Zr2HgAl [Amm2, #38] by PET-OMat-S (machine-learned potential) (remark: without LO-TO splitting) => highest phonon wavenumber at q = 0 (without LO–TO splitting) 320 cm-1
PrRhNiPbSb [P4/nmm, #129] by PET-OMat-S (machine-learned potential) (remark: without LO-TO splitting) => highest phonon wavenumber at q = 0 (without LO–TO splitting) 243 cm-1
HfTi3Se8 [C2/m, #12] by GFN1-xTB (tight binding) (remark: doubtful: it relaxed to a cell whose proportions differ from the given one's by over 8%; without LO-TO splitting) => highest phonon wavenumber at q = 0 (without LO–TO splitting) 244 cm-1
Nb2Ni2GeSi [Pmc21, #26] by PET-OMat-S (machine-learned potential) (remark: without LO-TO splitting) => highest phonon wavenumber at q = 0 (without LO–TO splitting) 399 cm-1
C5H5NSe3 [P-1, #2], cell parameters taken from C5H5NTe3 by r2SCAN+D3(BJ) (remark: without LO-TO splitting) => highest phonon wavenumber at q = 0 (without LO–TO splitting) 3177 cm-1
KGa6 [Pm-3m, #221] by N12 (remark: without LO-TO splitting) => highest phonon wavenumber at q = 0 (without LO–TO splitting) 343 cm-1
UPdZn [P-62m] by SevenNet-0 (machine-learned potential) (remark: not the ground state; without LO-TO splitting) => highest phonon wavenumber at q = 0 (without LO–TO splitting) 223 cm-1
In4Al2NAs5 [P3m1, #156] by PBEsol (remark: without LO-TO splitting) => highest phonon wavenumber at q = 0 (without LO–TO splitting) 686 cm-1
NaPuCO5 [P63/mmc, #194] by PBEsol (remark: without LO-TO splitting) => highest phonon wavenumber at q = 0 (without LO–TO splitting) 1467 cm-1
PbCdSn2Se4 [P2/m, #10] by PET-OMAD-S (machine-learned potential) (remark: without LO-TO splitting) => highest phonon wavenumber at q = 0 (without LO–TO splitting) 146 cm-1
C10H8I2N2Pt [C2/c, #15], under 4 GPa by rVV10 (remark: without LO-TO splitting) => highest phonon wavenumber at q = 0 (without LO–TO splitting) 3137 cm-1
KPb3 [R-3m] by WC (remark: without LO-TO splitting) => highest phonon wavenumber at q = 0 (without LO–TO splitting) 141 cm-1
NiRu7 [Fm-3m] by GFN1-xTB (tight binding) (remark: without LO-TO splitting) => highest phonon wavenumber at q = 0 (without LO–TO splitting) 141 cm-1
C4H12F4O2Se2Sn2 [P-1], at 1 GPa by PET-OMat-S+D3(BJ) (machine-learned potential) (remark: without LO-TO splitting) => highest phonon wavenumber at q = 0 (without LO–TO splitting) 3108 cm-1
K2CdPb [Cmcm, #63] by PBEsol (remark: without LO-TO splitting) => highest phonon wavenumber at q = 0 (without LO–TO splitting) 165 cm-1
ScIrCoSi [F-43m, #216] by PET-OMat-S (machine-learned potential) (remark: without LO-TO splitting) => highest phonon wavenumber at q = 0 (without LO–TO splitting) 313 cm-1
TaRh [R-3m, #166] by PET-MAD-S 1.6 (machine-learned potential) (remark: without LO-TO splitting) => highest phonon wavenumber at q = 0 (without LO–TO splitting) 187 cm-1
K3InH2F4 [C2/m] by PBEsol (remark: without LO-TO splitting) => highest phonon wavenumber at q = 0 (without LO–TO splitting) 1610 cm-1
B2NSb, sheet by LDA (remark: without LO-TO splitting) => highest phonon wavenumber at q = 0 (without LO–TO splitting) 1147 cm-1
Lu3NbO7 [Cmcm] by MACE-MPA-0 (machine-learned potential) (remark: without LO-TO splitting) => highest phonon wavenumber at q = 0 (without LO–TO splitting) 914 cm-1
MgMoF6 [Fm-3m] by MACE-MPA-0 (machine-learned potential) (remark: without LO-TO splitting) => highest phonon wavenumber at q = 0 (without LO–TO splitting) 584 cm-1
YSc2BN4 [Pmmm, #47] by PBEsol (remark: without LO-TO splitting) => highest phonon wavenumber at q = 0 (without LO–TO splitting) 726 cm-1
Mg2ZrGeN4 [P2/m] by PET-OMat-S (machine-learned potential) (remark: without LO-TO splitting) => highest phonon wavenumber at q = 0 (without LO–TO splitting) 674 cm-1
Mg2Pt2Ga [Immm, #71] by PET-MAD-S 1.6 (machine-learned potential) (remark: without LO-TO splitting) => highest phonon wavenumber at q = 0 (without LO–TO splitting) 296 cm-1